Computed values

Q: What does r²SCAN+rVV10 give for the reaction [C6H6N]* + HfCl4 → Cl* + [C6H6N]HfCl3 at a full inhibitor layer of aniline (bound by aniline + OH* → C6H6N* + H2O; 4.3 per nm²), less one molecule per cell, on a-InGaZnO4 (6.9 OH/nm²) (lateral cell area: 1.16 nm²) (remark: not checked against measurements; one patch of a glass that a learned potential made; the separated products may be too high; the slab has a lower form)?
A: The reaction energy including product desorption, relative to the separated reactants is 0.51 eV.

Task: estimate the optB88-vdW//rev-vdW-DF2 result for the reaction Mo(C6H6)2* + O* → Mo(C6H6)* + cyclo[CH(O)CHCHCHCHCH]* on Mo(321) (remark: this method puts whole depositions too far uphill).
Answer: energy of reaction with all species adsorbed separately 0.40 eV

Task: estimate the r²SCAN+rVV10 result for the reaction CH3* + H* → CH4(g) (recombinative desorption) at two top atoms that surface each other across a trough (Ge-CH3 and Ge-H) on otherwise H-terminated Si(110) (1.25 nm² slab cell) (remark: not checked against measurements; a state with two lone dangling bonds may have a lower, spin-polarized form).
Answer: ΔE_rxn (separated products) 1.29 eV, E_rxn, adsorbed final state, no desorption 1.19 eV and energy cost of desorbing the gaseous product from the surface 0.10 eV

Task: estimate the rev-vdW-DF2 result for the surface step RuH2(PF3)(ads) → RuH(PF3)(ads) + H(ads) on CsCl-structured RuSi(110) with mixed Ru/Si termination (remark: this method puts whole depositions too far uphill).
Answer: energy of reaction with all species adsorbed separately 0.20 eV

Q: What does RPBE//r²SCAN+rVV10 give for the reaction SiH2* → SiH* + H* (decomposition of an adsorbed fragment; the group's H moves to a surface Ge atom that is bonded to its site) bridging neighbouring atoms of two dimers in one row (Ge and Ge) on Ge(001)-(2×1), bare except at the reaction site (2.56 nm² slab cell) (remark: not checked against measurements)?
A: The energy change of the reaction is 0.50 eV and the E_rxn to the product, at the best site located is -0.06 eV.

Q: What does RPBE//rev-vdW-DF2 give for MoOCl3_ads → MoOCl2_ads + Cl_ads on silicon-terminated Mo3Si(110) (remark: this method puts whole depositions too far uphill)?
A: The energy of reaction with all species adsorbed separately is -0.49 eV.

Task: estimate the optB88-vdW//r²SCAN+rVV10 result for the reaction EtOH → OEt* + H* (by O-H scission; EtOH = ethanol) on Mo native oxide, modeled as a-MoO3 with 4.1 OH/nm² (lateral cell area: 1.46 nm²) (remark: not checked against measurements; one patch of a glass that a learned potential made).
Answer: energy change of reaction from isolated reactants to adsorbed products -0.83 eV

Task: estimate the optB88-vdW//rev-vdW-DF2 result for the reaction Al(CH3)Cl* → AlCl* + CH3* on Rh(111) (remark: this method puts whole depositions too far uphill).
Answer: energy of reaction with all species adsorbed separately -0.02 eV

Task: estimate the optB88-vdW//rev-vdW-DF2 result for the elementary step Al(C2H5)3* + RuF5* → Al(C2H5)3F* + RuF4* on Al-terminated RuAl(100) (remark: this method puts whole depositions too far uphill).
Answer: energy of reaction with all species adsorbed separately -2.07 eV

Task: estimate the HSE06-D3(BJ)//r²SCAN+rVV10 result for the reaction O-SiH(NMe2)2* → O-SiH2(NMe2)* + MeN=CH2 (β-hydride elimination; following O-H* + SiH(NMe2)3 → O-SiH(NMe2)2* + HNMe2; the grafted Si is bonded to one O of the surface) on α-cristobalite SiO2(101) with 4.9 single silanols per nm² (1.63 nm² cell) (remark: not checked against measurements).
Answer: ΔE_rxn (separated products) 2.34 eV, ΔE_rxn (separated products, best site found) 2.13 eV, E_rxn, adsorbed final state, no desorption 1.66 eV and energy cost of desorbing the gaseous product from the surface 0.68 eV

Q: What does r²SCAN on r²SCAN+rVV10 geometries give for the reaction Si-CH3 + HBr → Si-Br + CH4 of one molecule with one Si-CH3 bond in low-k organosilicate glass (SiCOH) with a 2:3 CH3:Si ratio (Si27C18O45H54 supercell) (typical-bond average, N = 3) (remark: the same calculation in r2SCAN+rVV10 missed its lab check on reaction energies; the glass is a bond-switching model)?
A: The E_products − E_reactants (free molecule and empty glass as reactants, byproduct removed to the gas phase) is -0.95 eV.

Task: estimate the RPBE//rev-vdW-DF2 result for the elementary step CH3C(CH2)O* + * → CH2C(CH2)O* + H* on Ru(10-15) (remark: not checked against measurements).
Answer: energy of reaction with all species adsorbed separately -0.08 eV